First-principles data

SbAs3Te6 (P21/m), Si-on-Sb substitution, 1 in 4; HSE06+D3(BJ); theoretical largest eigenvalue gap in the neighborhood of the Fermi level: 0.482 eV; theoretical gap between the highest occupied and lowest unoccupied levels: 0.000 eV
Hf6Zr2N (Fm-3m), W-on-Hf substitution, 1 in 24; PBEsol; substitutional energy: 1.20 eV
D024 TiPd3 (P63/mmc), Ba-on-Ti substitution (site 2 of 2), 1 in 12; PBEsol; substitutional energy: 2.03 eV
Ta4CrFe3 (P4/mmm), neutral C interstitial, 32-atom cell, from the pure elements; PBEsol; E_f: -0.54 eV
Pt2NiAl3 (P-4m2), Zn substituting for Pt, 1 in 8; PBEsol; DOS within ~0.4 eV of EF: 0.527 states/eV per atom
Cu3Nb2O8 (P-1), Sc-on-Cu substitution (site 2 of 2), 16.7% Sc; r²SCAN (remark: not the ground state); a-axis length: 5.213 Å
MgSnIn4S8 (R3m); WC; DOS within ~0.4 eV of EF: 0.187 states/eV per atom
Sc2HfGa5 (I4mm); r2SCAN+SOC; DOS within ~0.4 eV of EF: 0.426 states/eV per atom
Sc5Ir6Sn (C2/m), neutral B interstitial, 24-atom cell; HSE06; DOS within ~0.4 eV of EF: 0.224 states/eV per atom
AuNbS3 (P21/m); HSE06+D3; theoretical minimum direct band gap: 0.822 eV
Nb2AlC MAX phase; optB88-vdW; DOS within ~0.4 eV of EF: 0.371 states/eV per atom
Mg3CdZn2S6 (R3m), neutral Mg vacancy (site 2 of 3), 48-atom cell; r²SCAN; mean radial displacement of the defect's first coordination shell (positive outward): 0.113 Å; displacement d_max of the most displaced host atom: 0.190 Å
W5Ag3 (Immm), (1 0 0) surface, 6.7 Å film; PBEsol (remark: doubtful: the cells may differ in a second way, such as a distortion that only some of them made, so their differences needn't come from the stated change); DOS within ~0.2 eV of EF: 0.765 states/eV per atom
Ni5AsTe2, Bi substituting for As in a sheet, 1 in 4; LDA; workfunction: 4.23 eV
Sr7Ag3 (P63mc), In-on-Ag substitution, 1 in 12; PBEsol; substitutional energy: -0.19 eV
Pd2Au3Sn2 (C2/m), (0 1 0) surface, 8.7 Å film; HSE06 (remark: doubtful: it includes the strain energy of another functional's geometry); E_surf: 0.97 J/m²
V2CrMn (Fm-3m), (110) surface, 4.0 Å film; LDA; workfunction: 4.84 eV
Rb2MgMnF6 (Fm-3m), In-on-Mg substitution, 1 in 4; r²SCAN; highest spin moment of any atom: 4.464 μB
NbWS3Se (Pm); r2SCAN+rVV10; DOS within ~0.2 eV of EF: 0.389 states/eV per atom
Ti3InS6 (P-3m1), neutral S vacancy (site 2 of 3), 30-atom cell; rVV10; DOS within ~0.4 eV of EF: 0.582 states/eV per atom
Zr4NbCN4 (R-3m), neutral C-on-N antisite (next to 6 Zr), 30-atom cell, from the pure elements; SevenNet-l3i5 (machine-learned potential); E_f: 1.59 eV
CoB (Cmcm); PBEsol; DOS within ~0.4 eV of EF: 0.445 states/eV per atom
Ba3Rh2BiO9 (P-3m1), neutral Bi interstitial, 30-atom cell, from the pure elements; PBEsol; E_f: 3.01 eV
MgCdSeTe (Cc); HSE06; CBM effective mass: 0.16 m₀
In3AlN2P2 (Amm2), neutral P vacancy, 32-atom cell, from the pure elements; PBEsol; E_f: 0.97 eV
In7GaSe5S3 (P3m1), neutral S vacancy (site 3 of 3), 48-atom cell; HSE06+D3(BJ); theoretical largest eigenvalue gap in the neighborhood of the Fermi level: 1.097 eV; theoretical gap between the highest occupied and lowest unoccupied levels: 1.097 eV
Ba3ZrTi2O9 (P-3m1), neutral F interstitial, 30-atom cell; PBEsol; total magnetic moment per cell: 1 μB; highest spin moment of any atom: 0.234 μB
Hf2Te3 (R-3), (10-10) surface, 7.9 Å film; r²SCAN; workfunction: 4.48 eV
TaB2 (I41/amd); AM05; DOS within ~0.2 eV of EF: 0.299 states/eV per atom
HfZr3N2 (P-3m1), neutral Zr-on-Hf antisite, 36-atom cell; r²SCAN; mean radial displacement of the defect's first coordination shell (positive outward): 0.028 Å; displacement d_max of the most displaced host atom: 0.029 Å
PtSiS (Pca21), (1 0 0) surface, 11.5 Å film; PET-OMAD-S (machine-learned potential); E_surf: 1.35 J/m²
SrRu2BGe2 (P4/mmm), neutral Sr vacancy, 24-atom cell, from the pure elements; PET-OMAD-S (machine-learned potential); E_f: 2.69 eV